{"compound": "pristine (100) surface of TiN", "system": "inhibitor layer of 1-hexene (bound by BuCHCH2 → C6H11* + ½ H2), 1.78 nm² supercell", "method": "optB88-vdW//r2SCAN+rVV10", "remark": "r2SCAN+rVV10 missed its lab check on layers' densities and losses; its electronic state is in doubt; the full layer is unfavourable at 200 °C and 100 Pa; this layer may not form", "saturation coverage (until sites run out or further molecules gain over 0.5 eV less than the first) [molecules per nm²]": 3.4}
{"compound": "amorphous HfO₂ surface with an OH density of 6.7 nm⁻²", "system": "reaction O-H* + Hf(NMe2)4 → O-Hf(NMe2)3* + HNMe2 (Hf(NMe2)4 = tetrakis(dimethylamido)hafnium) at a full inhibitor layer of dichlorodimethylsilane (bound by SiMe2Cl2 + H* → SiC2H6Cl* + HCl; 3.3 per nm²), less one molecule per cell,, 1.19 nm² supercell", "method": "r2SCAN+rVV10", "remark": "one patch of a glass that a learned potential made", "Bader charge of the reacting O atom at the transition state [e]": -1.32, "Bader charge of the reacting H atom at the transition state [e]": 0.56, "Bader charge of the reacting Hf atom at the transition state [e]": 2.47, "Bader charge of the reacting N atom at the transition state [e]": -1.25}
{"compound": "bare W(110)", "system": "reaction Si(OH)(OtBu)3 → Si(OtBu)3* + OH* (Si(OH)(OtBu)3 = tris(tert-butoxy)(hydroxy)silane) at a full inhibitor layer of aniline (bound by aniline → C6H6N* + ½ H2; 2.7 per nm²), less one molecule per cell,, 1.48 nm² cell", "method": "rev-vdW-DF2//r2SCAN+rVV10", "remark": "not checked against measurements", "reaction energy (from the separated reactants to the adsorbed products) [eV]": 0.20}
{"compound": "disordered RuO2 layer on Ru(0001), with 3.8 OH per nm² (a model of ruthenium's native oxide)", "system": "reaction O-H* + Ru(EtCp)2 → O-Ru(EtCp)* + EtCpH (Ru(EtCp)2 = bis(ethylcyclopentadienyl)ruthenium) at a full inhibitor layer of bis(dimethylamino)dimethylsilane (bound by SiMe2(NMe2)2 + H* → SiC4H12N* + C2H7N; 1.9 per nm²), less one molecule per cell,, 1.57 nm² cell, gas at 10 Pa", "method": "transition-state theory on optB88-vdW//r2SCAN+rVV10", "remark": "not checked against measurements; its electronic state is in doubt; one patch of a glass that a learned potential made; with estimated vibrations", "log10 of the net rate per site in s⁻¹, ignoring competing reactions (150 °C)": -5.9, "log10 of the net rate per site in s⁻¹, ignoring competing reactions (250 °C)": -5.1, "log10 of the net rate per site in s⁻¹, ignoring competing reactions (350 °C)": -4.5}
{"compound": "bare Cu(100)", "system": "reaction Ru(tmm)(CO)3 → Ru(tmm)(CO)2* + CO* (Ru(tmm)(CO)3 = tricarbonyl(trimethylenemethane)ruthenium) at a full inhibitor layer of (dimethylamino)trimethylsilane (bound by SiMe3(NMe2) → SiC5H14N* + ½ H2; 2.0 per nm²), 1.01 nm² cell", "method": "r2SCAN+rVV10", "remark": "not checked against measurements", "transition-state energy (relative to the separated reactants) [eV]": 1.22, "activation barrier (from the adsorbed state) [eV]": 1.80, "shift of the transition-state energy by the inhibitor (inhibited less uninhibited surface, each at its best site) [eV]": 2.46, "reaction energy (from the separated reactants to the adsorbed products) [eV]": 0.44}
{"compound": "amorphous Si3N4 with 4.3 NH2 and 4.3 NH per nm²", "system": "reaction [C8H17O3P]H* + Hf(NMe2)4 → [C8H17O3P]Hf(NMe2)3* + HNMe2 (Hf(NMe2)4 = tetrakis(dimethylamido)hafnium) at a full inhibitor layer of octylphosphonic acid (bound by OctPO3H2 + NH2* → PC8H18O3* + NH3; 4.3 per nm²), 1.16 nm² cell", "method": "rev-vdW-DF2//r2SCAN+rVV10", "remark": "not checked against measurements; from a constrained structure, not a true saddle; its edge-sharing tetrahedra may be unusually reactive; one patch of a glass that a learned potential made; the slab has a lower form", "transition-state energy (relative to the separated reactants) [eV]": 4.14, "activation barrier (from the adsorbed state) [eV]": 4.66}
{"compound": "clean Mo(110) surface", "system": "reaction MoF6 → MoF6* (between the inhibitors) at a full inhibitor layer of butanal (bound by butanal → C4H7O* + ½ H2; 5.9 per nm²), less one molecule per cell,, supercell area 1.54 nm², p_gas = 10 Pa", "method": "transition-state theory on rev-vdW-DF2//r2SCAN+rVV10", "remark": "not checked against measurements; from a constrained structure, not a true saddle; other bonds change too; the adsorbed precursor is ionized, so this holds only at about one per cell; the top may be a constrained point on the way into the layer; with estimated vibrations", "log10 of the net rate per site in s⁻¹, ignoring competing reactions (250 °C)": 4.1, "log10 of the net rate per site in s⁻¹, ignoring competing reactions (400 °C)": 2.2, "log10 of the net rate per site in s⁻¹, ignoring competing reactions (550 °C)": -0.4}
{"compound": "dried amorphous SiO₂ with 1.4 × 10¹⁴ free OH/cm² and strained, exposed surface Si", "system": "reaction RuCp2 → Ru(C5H5)* + C5H5* (opening one of the surface's Si-O bonds; RuCp2 = bis(cyclopentadienyl)ruthenium), supercell area 1.45 nm², p_gas = 10 Pa", "method": "transition-state theory on rev-vdW-DF2//r2SCAN+rVV10", "remark": "this method missed its lab check on sticking probabilities; an unconfirmed saddle; one patch of a glass that a learned potential made; the product can fall back, so it assumes a further step that takes 1 s; the slab has a lower form; with estimated vibrations", "log10 of the net rate per site in s⁻¹, ignoring competing reactions (150 °C)": -15.3, "log10 of the net rate per site in s⁻¹, ignoring competing reactions (250 °C)": -14.6, "log10 of the net rate per site in s⁻¹, ignoring competing reactions (350 °C)": -14.2, "log10 of the net rate per site in s⁻¹, ignoring competing reactions (450 °C)": -13.8}